Calculated properties

GGA-PBEsol run on ordered ScAgAl₀.₇₅In₀.₂₅ (#44) (remark: doubtful: it relaxed to a cell whose proportions differ from the given one's by over 8%) finished: formation energy per atom = -0.40 eV atom⁻¹
rev-vdW-DF2 run on InHBrI (#160) finished: formation energy per atom = -0.25 eV atom⁻¹
r2SCAN+D3(BJ) run on Ge₂BiSbSe₆ (#146) finished: formation energy per atom = -0.33 eV atom⁻¹
r2SCAN+D3(BJ)-ATM run on In3BP3As (R3m) finished: formation energy per atom = -0.04 eV atom⁻¹
LDA run on PbB₂ZrS₃O₃ (#1) finished: formation energy per atom = -1.78 eV atom⁻¹
r²SCAN run on WIr₂ (#63) finished: formation energy per atom = -0.30 eV atom⁻¹
MACE-MPA-0+D3(BJ) (machine-learned potential) run on NaAg₃ZrSe₄ (#215) finished: formation energy per atom = -0.62 eV atom⁻¹
r²SCAN run on Zr₂SnS₃Se₃ (#156) (remark: doubtful: it includes the strain energy of another functional's geometry) finished: formation energy per atom = -1.26 eV atom⁻¹
GGA-PBEsol run on Zn₆SSe₂Te₃ (#6) finished: formation energy per atom = -0.53 eV atom⁻¹
AM05 run on Sc₂NiIn (#123) finished: formation energy per atom = -0.49 eV atom⁻¹
HSE run on CdHgS2 (Pmc21) finished: formation energy per atom = -0.48 eV atom⁻¹
GGA-PBEsol run on LuCu₂O₄ (#88) finished: formation energy per atom = -1.71 eV atom⁻¹